r2SCAN+rVV10 run on (100) face of silicon in the 2×1 reconstruction, with each dimer passivated by one NH2 and one H and NH2 confined to one side of the row, etch step (*Si)2(*SiH)Si(NH2) + H2O(g) + H2O(g) → (*Si)(*SiH)Si(NH2)(OH) + *SiH + H2O(g) (H2O breaking the Si-Si back bond, with a second H2O as the proton's relay), 1.18 nm² supercell (remark: its k-points omit Γ, so the gap may be too wide) finished: vacuum-aligned HOMO level of the starting slab = -4.54 eV, E_LUMO − E_vac of the slab before reaction = -3.02 eV, vacuum-aligned highest occupied level of the product slab, free of gaseous products = -4.54 eV